DFT results

A (001)-cut slab of CaBr2 (ca. 11 Å thick) was studied in DFT-LDA, where its electron affinity equals 2.57 eV.
Within PBEsol+D3(BJ), a sheet of In2SeS [P3m1] (4 layers) (remark: doubtful) is found to have an electron affinity of 5.26 eV.
Within HSE, a nanosheet of HfSSe [P3m1] (layer number N = 1) is found to have an electron affinity of 4.77 eV.
In experiments on In2O3 (Ia-3), the electron affinity is 4.45 eV. the rh-In2O3(0001) surface (4.8 Å thick) was studied in HSE06@PBE, where its electron affinity equals 4.06 eV.
Within optB88-vdW, a nanosheet of SbBr3 [C2/m] (layer number N = 1) is found to have an electron affinity of 4.35 eV.
Experimentally, Sb2Se3 (Pnma) has an electron affinity of 4.15 eV. A nanosheet of Sb2Se3 [Pnma] (3 layers thick) was studied in PBE+D3(BJ), where its electron affinity equals 4.21 eV.
Within GGA-PBE, a nanosheet of InBi2SbTe6 (remark: doubtful) is found to have an electron affinity of 4.55 eV.
Within r²SCAN, the TaNaN2(11-20) surface [R-3m] (4.7 Å thick) is found to have an electron affinity of 3.00 eV.
the PdLi2H4(101) surface [I4/mmm] (7.4 Å thick) was studied in SCAN, where its electron affinity equals 3.45 eV.
Within r²SCAN, the (11-20) surface of In3NPSb [P3m1] (8.1 Å film) is found to have an electron affinity of 4.48 eV.
Within HSE06@PBE, the Mo2AlKO8(10-10) surface [P-3m1] (4.9 Å thick) is found to have an electron affinity of 5.45 eV.
Within PBE+D3(BJ), a nanosheet of GaInS2 [P6_3mc] (layer number N = 1) (remark: doubtful) is found to have an electron affinity of 4.22 eV.
Within GGA-PBEsol, the zinc blende MgSe(110) surface (6.3 Å thick) is found to have an electron affinity of 3.36 eV.
the zinc blende SiGe(110) surface [F-43m] (d_slab = 7.9 Å, hydrogen termination) was studied in GGA-PBEsol, where its electron affinity equals 3.41 eV.
Within GGA-PBEsol, the fluorite-type SrF2(111) surface (10.0 Å thick) is found to have an electron affinity of 1.27 eV.
the AlGaInN3(001) surface [P2_1] (4.9 Å thick) was studied in GGA-PBE, where its electron affinity equals 4.41 eV.
The (0001) surface of α-quartz GeO2 [P3221] (7.7 Å film) was studied in HSE06@PBE, where its electron affinity equals 5.31 eV.
the AlGaNAs(11-20) surface [P3m1] (7.0 Å thick) was studied in r²SCAN, where its electron affinity equals 3.76 eV.
Within r²SCAN, a nanosheet of AlCr3O4Cl4 [Amm2] (layer number N = 1) (remark: doubtful) is found to have an electron affinity of 4.73 eV.
Within DFT-LDA, the Al2GaPAs2(11-20) surface [P3m1] (7.9 Å thick) is found to have an electron affinity of 4.48 eV.
A sheet of PbF4 [I4/mmm] (2 layers) was studied in PBE+D3(BJ), where its electron affinity equals 8.29 eV.
Within GGA-PBEsol, the MgCaF4(010) surface [Cmmm] (10.7 Å thick) is found to have an electron affinity of 2.45 eV.
Within HSE06@PBE, a nanosheet of Si2Ge2H (Cl-terminated in place of the outermost H) is found to have an electron affinity of 5.02 eV.
A nanosheet of MoSeTe [P3m1] (2 layers thick) was studied in rev-vdW-DF2, where its electron affinity equals 3.77 eV.
Within rev-vdW-DF2, a sheet of Sn2S3Se [P21/m] (1 layer) is found to have an electron affinity of 5.47 eV.
Within GGA-PBEsol, a nanosheet of Bi2Sb4Te6Se3 is found to have an electron affinity of 4.58 eV.
Within DFT-LDA, the (100) surface of InAl2As3 [I-4m2] (6.1 Å film) is found to have an electron affinity of 5.14 eV.
Within GGA-PBE, the (11-20) surface of Mg2SSe [R3m] (6.2 Å film) is found to have an electron affinity of 3.21 eV.
Within PBE0@PBE, the SnGeSSe(11-20) surface [R3m] (4.0 Å thick) is found to have an electron affinity of 3.16 eV.
In experiments on SiO2 (amorphous), the electron affinity is 0.9 eV (298 K). Within rVV10, the (101) face of stishovite (SiO2) [P4_2/mnm] (11.3 Å thick) is found to have an electron affinity of 3.43 eV.
the SnZnAsP(010) surface [Cc] (12.2 Å thick) was studied in r²SCAN, where its electron affinity equals 4.45 eV.
Within revPBE+D3(BJ), the cubic Na3SbSe4(001) surface (7.4 Å thick) is found to have an electron affinity of 4.40 eV.